Formula; Case; Method; Remark; Binding energy of the occupied level numbered 2 from the HOMO, degenerate sets counted once [eV]; Binding energy of the occupied level numbered 3 from the HOMO, degenerate sets counted once [eV]; Binding energy of the occupied level numbered 4 from the HOMO, degenerate sets counted once [eV]; Binding energy of the occupied level numbered 5 from the HOMO, degenerate sets counted once [eV]; Binding energy of the occupied level numbered 6 from the HOMO, degenerate sets counted once [eV]; Binding energy of the occupied level numbered 7 from the HOMO, degenerate sets counted once [eV]
gaseous InMe3(PH3); name: trimethyl(phosphine)indium; G0W0@ωB97X-D3(BJ)//ωB97X-D3(BJ); not checked against measurements; 10.5; 13.2; 13.4; 14.8; 20.8; 21.1
gaseous SnH(OMe); name: hydrido(methoxo)tin; G0W0@ωB97X-D3(BJ)//ωB97X-D3(BJ); not checked against measurements; 10.5; 13.5; 14.9; 15.1; 16.5; 21.8
gaseous GaMe2(O2CH); name: (formato)dimethylgallium; G0W0@ωB97X-D3(BJ)//ωB97X-D3(BJ); not checked against measurements; 11.3; 11.7; 14.1; 14.4; 15.6; 16.4
gaseous GaMe2(OCH2CF3); name: dimethyl(2,2,2-trifluoroethoxo)gallium; G0W0@ωB97X-D3(BJ)//ωB97X-D3(BJ); not checked against measurements; 10.8; 11.0; 13.1; 14.2; 14.3; 14.4
gaseous ZnFBr; name: bromofluorozinc; G0W0@ωB97X-D3(BJ)//ωB97X-D3(BJ); not checked against measurements; 13.0; 13.9; 14.6; 19.0; 19.1; 24.5
gaseous Pb(OH)2; name: dihydroxolead; G0W0@ωB97X-D3(BJ)//ωB97X-D3(BJ); not checked against measurements; 10.5; 11.2; 13.6; 15.3; 17.2; 29.2
gaseous MgH(tBu); name: (tert-butyl)hydridomagnesium; G0W0@ωB97X-D3(BJ)//ωB97X-D3(BJ); not checked against measurements; 10.6; 11.4; 13.0; 13.4; 14.8; 15.2
gaseous SnH3(NEt2); name: (diethylamido)trihydridotin; G0W0@ωB97X-D3(BJ)//ωB97X-D3(BJ); not checked against measurements; 11.1; 11.7; 11.8; 12.1; 12.6; 13.1
gaseous Te(NMe2)2; name: bis(dimethylamido)tellurium; G0W0@ωB97X-D3(BJ)//ωB97X-D3(BJ); not checked against measurements; 8.2; 9.3; 10.9; 12.5; 13.1; 13.7
gaseous InMe(AsH3); name: (arsine)(methyl)indium; G0W0@ωB97X-D3(BJ)//ωB97X-D3(BJ); not checked against measurements; 10.1; 12.1; 12.9; 13.0; 13.6; 20.8
gaseous Sn(MeCp)2; name: bis(methylcyclopentadienyl)tin; G0W0@ωB97X-D3(BJ)//ωB97X-D3(BJ); not checked against measurements; 8.8; 9.0; 12.2; 12.5; 12.9; 13.0
gaseous ZnCl2(NHMe2); name: dichloro(dimethylamine)zinc; G0W0@ωB97X-D3(BJ)//ωB97X-D3(BJ); not checked against measurements; 10.8; 11.2; 11.6; 11.8; 13.2; 14.7